formula, symmetry, system, functional, remark, result, expt.
Co2CuGa4, P4/mmm, -, r²SCAN, -, mass per unit volume 8.30 g/cm3; energy above the lowest-energy combination of other phases 49 meV/atom; cohesive energy 3.67 eV atom⁻¹; Fermi-level density of states 0.33 per eV per atom, -
tetragonal intermetallic NiPt, I41/amd, -, r²SCAN, -, mass per unit volume 16.03 g/cm3; energy above the lowest-energy combination of other phases 39 meV/atom; cohesive energy 5.26 eV atom⁻¹; Fermi-level density of states 1.05 per eV per atom, -
rhombohedral As2Ge3Se6, R-3m, -, r2SCAN+D4, -, net magnetic moment μ 0.00 μ_B/atom, -
tetragonal tin tungsten oxide SnWO5, P4/nmm, -, r2SCAN+rVV10, -, net magnetic moment μ 0.00 μ_B/atom, -
tetragonal copper hafnium fluoride CuHfF2, P-4, -, r²SCAN, the magnetic order is undecided, max. atomic moment 0.20 μB; saturation magnetization 0.02 T; Fermi-level spin polarization magnitude 8 %, -
Ni2Pd3Cu, P4mm, -, r²SCAN, -, formation energy -0.03 eV atom⁻¹, -
tetragonal intermetallic Mn2Ru2Al, I4/mmm, -, r²SCAN, -, mass per unit volume 8.34 g/cm3; energy above the lowest-energy combination of other phases 49 meV/atom; cohesive energy 4.89 eV atom⁻¹; Fermi-level density of states 0.62 per eV per atom, -
rhombohedral cobalt palladium telluride Co3Pd9Te8, R32, -, r²SCAN, -, bulk modulus B 79 GPa, -
orthorhombic iron palladium antimonide Fe2PdSb6, Pnnm, -, r2SCAN+rVV10, -, frequency of the lowest Γ-point optical mode 63 cm-1; maximum phonon frequency ω_max at the Gamma point (no NAC) 269 cm-1, -
orthorhombic zirconium rhenium nitride ZrReN2, Pnma, -, GGA-PBEsol, -, V/N 10.7 Å³ per atom, -
monoclinic strontium gallium oxide SrGaO, C2/m, -, r²SCAN, -, mass per unit volume 4.82 g/cm3; energy above the lowest-energy combination of other phases 102 meV/atom; cohesive energy 4.39 eV atom⁻¹; Fermi-level density of states 0.14 per eV per atom, -
orthorhombic magnesium iron vanadium oxide MgFeVO4, Imma, -, r2SCAN+U, -, "calculated smallest direct band-gap energy E_g,dir 0.62 eV", -
monoclinic lanthanum nickel indium oxide La2NiInO6, Pc, -, r2SCAN+U, -, mass per unit volume 7.11 g/cm3; energy above the lowest-energy combination of other phases 30 meV/atom; Fermi-level density of states 0.04 per eV per atom, -
(01-12) trigonal B2NTaTi surface, P3m1, -, GGA-PBEsol, -, E_surf 3.03 J/m², -
orthorhombic Bi5IO7, -, -, r2SCAN+D4, -, bulk modulus B 28 GPa, -
orthorhombic nickel vanadium oxide Ni3VO5, Pbcm, -, r2SCAN+U, -, formation energy -1.63 eV atom⁻¹, -
orthorhombic BCu3O6, Pnma, -, r²SCAN, -, bulk modulus B 194 GPa, -
Sn4C, P21/m, -, r²SCAN, -, mass per unit volume 5.27 g/cm3; energy above the lowest-energy combination of other phases 64 meV/atom; cohesive energy 4.07 eV atom⁻¹; Fermi-level density of states 0.09 per eV per atom, -
triclinic platinum iridium bromide PtIrBr7, P-1, -, r2SCAN+rVV10, -, calculated bandgap energy 1.11 eV, -
orthorhombic titanium oxide Ti4O, Cmce, -, GGA-PBEsol, -, mass per unit volume 4.92 g/cm3; energy above the lowest-energy combination of other phases 18 meV/atom; Fermi-level density of states 0.78 per eV per atom, -
tellurite (tellurium dioxide), -, -, "diffusion Monte Carlo on cohesion (with LDA's fixed nodes, against r2SCAN+rVV10)", -, DMC correction to the cohesive energy -0.32 eV atom⁻¹, -
orthorhombic bismuth iridium oxide Bi2IrO6, Pbca, -, r2SCAN+rVV10, the magnetic order is undecided, max. atomic moment 0.81 μB; saturation magnetization 0.12 T; Fermi-level spin polarization magnitude 28 %; energy gain of the FM state over the most stable alternative spin configuration -6.6 meV per magnetic atom, -
rhombohedral bismuth copper selenide Bi2Cu2Se5, R-3m, -, r2SCAN+rVV10, -, mass per unit volume 6.98 g/cm3, -
orthorhombic rhodium ruthenium oxide RhRu2O6, Pnnm, -, r²SCAN, -, formation energy -1.13 eV atom⁻¹, -
monoclinic CsSe2TeV3, P21/m, -, r2SCAN+D4, -, formation energy -0.93 eV atom⁻¹, -
MgZn3Se4, I-42m, -, r²SCAN, -, V/N 23.6 Å³ per atom, -
YFe2SiC, Cmcm, "double counting: fixed, bands: pbesol, kelvin: 600", "PBEsol+DMFT at 600 K with a fixed double counting, paramagnetic", -, "DMFT gap in the paramagnetic phase 0.0 eV; m*/m_band (DMFT) 1.50; Sommerfeld coefficient γ per formula unit from DMFT 17.9 mJ/(mol K²); maximum persistent local moment μ_loc (one Cartesian component, paramagnetic DMFT) 0.40 μB; largest DMFT instantaneous local moment m_inst along the spin quantisation axis 1.75 μB", "YFe2SiC (Cmcm): band gap = 0 eV (a metal, no gap)"
orthorhombic GeN3PSr, Pnma, -, r²SCAN, -, net magnetic moment μ 0.00 μ_B/atom, -
tetragonal cadmium zinc tin antimonide CdZnSn2Sb4, I-42m, -, r2SCAN+rVV10, -, net magnetic moment μ 0.00 μ_B/atom, -
hexagonal titanium manganese nitride Ti2MnN, P63/mmc, -, r²SCAN, -, max. atomic moment 3.86 μB; saturation magnetization 0.00 T; Fermi-level spin polarization magnitude 0.00 %; energy gain of the FM state over the most stable alternative spin configuration -51 meV per magnetic atom, -
CaZnSn2, P3m1, -, r²SCAN, -, mass per unit volume 5.35 g/cm3; energy above the lowest-energy combination of other phases 9 meV/atom; cohesive energy 2.95 eV atom⁻¹; Fermi-level density of states 0.10 per eV per atom, -
monoclinic AgNO4Rb2, P21, -, r²SCAN, -, mass per unit volume 3.95 g/cm3; energy above the lowest-energy combination of other phases 63 meV/atom; cohesive energy 3.46 eV atom⁻¹, -